DFT results

DFT-r2SCAN predicts that ZnGaAl3 (space group P21/m) has a color coordinate L* of 97, an a* of 0.00, a color parameter b* of 0.00 and a CIE 1976 a,b chroma of 0.00.